Simulation summary

Within DFT (PBEsol), chalcopyrite CdSnAs2 (I-42d) is found to have a GH of 24.25 GPa, a Hill-averaged Young's modulus of 63.52 GPa, a C11 of 76.93 GPa, a C12 of 45.43 GPa, a C13 of 45.21 GPa and a C33 of 75.69 GPa. Experiment gives it a Young's modulus of 75.3 GPa.
A neutral S vacancy (site 2 of 3) in TaPt2S3Se3 (P3m1) (36-atom cell) was studied in rVV10, where its near-Fermi-level density of states (DOS, window half-width ≈ 0.4 eV) equals 0.388 states/eV per atom.
ordered Pd₂Al₀.₅Ga₀.₅S₃ (P1, #1) was studied in WC (remark: doubtful: it includes the strain energy of another functional's geometry), where its alloy formation enthalpy from the Cm parent compounds Pd₂GaS₃ and Pd₂AlS₃ equals 0.951 meV atom⁻¹.
Mg₃In (P6₃/mmc, #194) was studied in r2SCAN meta-GGA, where its V/N equals 22.1 Å³/atom.
ordered CdS₀.₆Te₀.₄ (Imm2, #44) was studied in DFT (PBEsol) (remark: doubtful: the gap is so narrow that the bands may be inverted), where its electron band mass equals 0.06 m0.
A (110)-oriented surface of MnCu₂In (Fm3̄m, #225) (film thickness 6.5 Å) was studied in DFT (PBEsol) (remark: doubtful), where its near-Fermi-level density of states (DOS, window half-width ≈ 0.2 eV) equals 0.503 states/eV per atom.
Within HSE06 hybrid DFT, the (110) surface of BaPt2As (I-42d) (5.5 Å film) is found to have a near-Fermi-level density of states (DOS, window half-width ≈ 0.2 eV) of 0.279 states/eV per atom.
Y₂AgSn (P4/mmm, #123) was studied in rMS-RPBEl, where its near-Fermi-level density of states (DOS, window half-width ≈ 0.4 eV) equals 0.758 states/eV per atom.
Within DFT (PBEsol), MgCu2SiSTe3 (Cm) is found to have a V/N of 24.7 Å³/atom.
Within HSE06 hybrid DFT, ordered ZnS₀.₂Te₀.₁Se₀.₇ (P1, #1) (far configuration) (remark: doubtful: the cell, or its vacuum, may be too small for this result) is found to have an E(pair) − E(isolated defects) of -0.033 eV.
The (110) surface of Pd3NiCu2 (P4/mmm) (6.2 Å film) was studied in HSE06 hybrid DFT, where its computed band gap Eg equals 0.00 eV.
A (110)-oriented surface of CaAuInGa (Cmc2₁, #36) (film thickness 4.2 Å) was studied in r2SCAN meta-GGA, where its mean nearest-neighbour distance equals 2.734 Å, its extent of the slab's atomic coordinates along the surface normal equals 3.202 Å and its shortest interatomic distance equals 2.624 Å.
A Ni_Si center in HfWSi (Pnma, #62) (sublattice concentration 1/8) was studied in DFT-LDA (remark: doubtful: it includes the strain energy of another functional's geometry), where its energy of substitution equals 1.44 eV.
Within HISS, the (100) surface of InMnF3 (Ama2) (8.1 Å film) (remark: not the ground state; doubtful: the result may have an error that comes from the set-up or the analysis) is found to have a largest atomic spin magnetic moment of 4.339 μ_B.
PbTiO₃ (P2₁/m, #11) was studied in DFT (PBEsol), where its computed maximum gap around the Fermi energy equals 2.975 eV and its computed highest occupied to lowest unoccupied eigenvalue gap equals 2.975 eV.
Within MACE-MPA-0 (machine-learned potential), MgScNi (P6̄2m, #189) (remark: without LO-TO splitting) is found to have a top zone-centre optical mode of 292 1/cm.